Calculated properties

Within r²SCAN, the (001) surface of Hf4TiC5 in I4/m is found to have a surface energy per unit area of 1.82 J/m^2.